First-principles data

## Hf24 O64 Pb1 Si7 (space group P4̄2m, No. 111)
a learned potential, on a structure that the potential relaxed and DFT didn't results
volume of the MLFF-optimized structure without DFT optimization: 10.58 Å³/atom
formation energy from a machine-learning potential on its own relaxed structure without DFT relaxation: -3.617 eV per atom
ML-potential decomposition energy (negative if stable, structure relaxed by the potential and not by DFT): 58 meV atom⁻¹